DFT results

When NiZnLa₂S₆ (P1̄) is calculated with r2SCAN+rVV10, the volume is 20.5 Å3/atom.
When MnLiSb (P4/nmm) is calculated with r2SCAN+rVV10, the formation energy is -0.47 eV atom⁻¹.
We ran HSE06 on TiGeF8 (R-3) and found that its calculated minimum direct band gap is 6.14 eV.
When Pr₂PdGeRu₂O₁₂ (P312) is calculated with HSE06 (remark: 4f levels left out), the calculated electronic band gap is 2.35 eV.